First-principles data

| crystal | symmetry | system | functional | result |
|---|---|---|---|---|
| Tl2BaSnTe4 | Ama2 | - | r2SCAN+rVV10 | ΔE_f -0.8 eV atom⁻¹ |
| Hf3NiO(023) surface | Cmcm | no spin | DFT-r2SCAN | surface energy per unit area 2.0 J m-2 |
| BaLu2MnO5 | Pnma | - | r2SCAN+U | G 69 GPa; Young modulus 178 GPa |
| KNbS2 | P63/mmc | - | r2SCAN+rVV10 | incompressibility 81 GPa |